Simulation summary

crystal; symmetry; theory; electron-phonon resistivity at 300 K [μΩ·cm]
Mo4W3Al; Pmmm; r²SCAN; 29.0